LDA run on LiGeNO (R3m, No. 160) finished: mean electron effective mass = 0.27 m_e
PBEsol+D3(BJ) run on Ba2Ag2SeTeF2 (P4mm, No. 99) finished: mean electron effective mass = 0.28 m_e
r²SCAN+D4 run on Al2SSe2 (I4_1md, No. 109) finished: mean electron effective mass = 0.41 m_e
r²SCAN+D3(BJ)-ATM run on KZrNO5 (C2/c, No. 15) finished: mean electron effective mass = 0.98 m_e
SCAN+rVV10 run on Mg2SnGeAs4 (I-4, No. 82) finished: mean electron effective mass = 0.09 m_e
PBEsol run on SrGaTlS4 (P4/nbm) finished: mean electron effective mass = 0.30 m_e
r2SCAN run on BaRaSe2 (Pmmm, No. 47), 3 + 3 superlattice (remark: doubtful) finished: mean electron effective mass = 0.43 m_e
OFR2 run on Sr3SiO (Imma) finished: mean electron effective mass = 0.13 m_e
PBEsol run on BaInP (P3m1, No. 156) (remark: doubtful: two programs disagree under PBEsol) finished: mean electron effective mass = 1.26 m_e
PBEsol run on Au2B2STe2Se (C2, No. 5) finished: mean electron effective mass = 0.21 m_e
r2SCAN run on KMg2Cd2Sb3 (R-3m, No. 166) finished: mean electron effective mass = 0.09 m_e
r2SCAN run on Rb2HfCl2Br4 (C2/m, No. 12) (remark: doubtful) finished: mean electron effective mass = 1.56 m_e
PBEsol+SOC run on MgMoTeO6 (P312, No. 149) (remark: doubtful) finished: mean electron effective mass = 1.50 m_e
HSE06 run on In2AlSbAs2 (Cm, No. 8) finished: mean electron effective mass = 0.05 m_e
LDA run on NaCdGaTe3 (Cm, No. 8) finished: mean electron effective mass = 0.11 m_e
r2SCAN run on Cu2ZnSiS3Te (Cm, No. 8) finished: mean electron effective mass = 0.23 m_e
optB88-vdW run on CdIn2Se2Te2 (C2, No. 5) finished: mean electron effective mass = 0.08 m_e
r²SCAN+D4 run on LiLa2CuO2S2 (P-4m2, No. 115) (remark: doubtful) finished: mean electron effective mass = 0.67 m_e
r2SCAN run on HfTi3Sn2C6 (P3m1) (remark: doubtful) finished: mean electron effective mass = 1.04 m_e
PBEsol run on GeSbF5 (C2/c, No. 15) finished: mean electron effective mass = 0.51 m_e
r²SCAN+SOC run on SrCaCl4 (Cmmm) finished: mean electron effective mass = 0.58 m_e
LDA run on Pb2Zn4S5Se (R3m, No. 160) finished: mean electron effective mass = 0.74 m_e
TASK run on ScAl4As5 (I-4, No. 82) (remark: doubtful) finished: mean electron effective mass = 0.66 m_e
rev-vdW-DF2 run on Ti4Pt4Pb3Si (Amm2, No. 38) (remark: doubtful) finished: mean electron effective mass = 1.20 m_e